Simulation summary

Compound, Symmetry, Functional, Total magnetic moment per atom [Bohr magnetons per atom]
GeI2, "R-3m, no. 166", r2SCAN+D4, 0.00
La3Al, "Pnma, no. 62", GGA-PBE, 0.00